Computed values

| Compound | Case | Theory | Remark | Isotropic Zr-91 hyperfine coupling of the atom with the most spin (charge state +1) [MHz] |
|---|---|---|---|---|
| near-interface V_O in a ZrO<sub>2</sub>/SiO<sub>2</sub>/Si(001) heterostructure | 0.1 Å into amorphous ZrO<sub>2</sub> from interface 3 (the second SiO<sub>2</sub>/ZrO<sub>2</sub> interface), site bonded to 1 Si + 2 Zr | HSE06 | one site in one model; this method missed its lab check | -25.8 |
| vacant O site near the interface of orthorhombic-phase Hf<sub>0.5</sub>Zr<sub>0.5</sub>O<sub>2</sub>(100) on amorphous Al<sub>2</sub>O<sub>3</sub> | 0.1 Å into the orthorhombic Hf0.5Zr0.5O2 from interface 2, at a site bonded to 1 Al + 1 Hf + 1 Zr | HSE06 | one site in one model; this method missed its lab check | -80.5 |